Simulation summary

crystal & symmetry & case & theory & remark & result \\
\hline
Ga4P3As & P3m1 & - & PBEsol+D3(BJ) & without LO-TO splitting & maximum zone-center phonon frequency (no LO-TO splitting) 386 cm⁻¹ \\
Ag2CdSiTe4 & I-42m & - & PET-OMAD-S+D3(BJ) (machine-learned potential) & - & bulk modulus K 53 GPa \\
HfZrMo₃Cr & R3m & - & WC & - & cell volume per atom 17.0 Å^3/atom \\
Ir3In2Al & P4/mmm & +1.2% biaxial strain in the (001) plane & TM & - & cell volume per atom 15.6 Å^3/atom \\
In₂Al₃GaAs₄P₂ & Cm & at 2 GPa & PET-OMat-S+D3(BJ) (machine-learned potential) & - & cell volume per atom 23.0 Å^3/atom \\
Ti₂Nb₄Ni₅Ru & I4mm & - & GGA-PBEsol & - & cell volume per atom 13.8 Å^3/atom \\
GaAl₂As₃ & P31m & - & GGA-PBEsol & doubtful & static relative permittivity 12.6 \\
NaO₃ & P2₁ & +1% uniaxial strain along [001], other dimensions held & r²SCAN & - & average nearest-neighbour interatomic distance 1.601 Å; shortest bond length from O to its first coordination sphere 1.341 Å; d_max from O to its first coordination shell 1.351 Å \\
BaHfAs₂O₈ & C2/m & on the lattice of BaTiAs2O8 & r²SCAN & - & average nearest-neighbour interatomic distance 1.790 Å; average distance from the Hf site to its 6 nearest neighbors 2.053 Å \\
Ta₃Pb & P4/mmm & - & r²SCAN & - & formation enthalpy 0.18 eV atom⁻¹ \\
Al₂CS & I-42d & - & r²SCAN & - & lattice parameter a 5.015 Å; lattice parameter c 9.680 Å; density 2.675 g/cc; average nearest-neighbour interatomic distance 2.061 Å \\
PbZn4SSe4 & R3m & on the lattice of CdZn4SSe4 & HSE12s & - & calculated bandgap 1.44 eV \\